First-principles data

Crystal, Symmetry, Functional, Remark, Enthalpy of mixing ΔH_mix from the F-43m end members Mg4SnSiO8 and Cd4SnSiO8 [meV atom⁻¹]
rhombohedral MgCd3SnSiO8, R3m, PW91, doubtful: it includes the strain energy of another functional's geometry, 21.75